{"formula": "Na3O5Os", "sg": "P3_121", "xc": "r2SCAN shifted to the HSE06 gap", "direct absorption onset at α = 10 μm⁻¹ [eV]": 1.99, "absorption coefficient at 589 nm from direct transitions [per μm]": 33, "ideal PCE at 0.5 μm absorber thickness (direct transitions only) [%]": 17.0}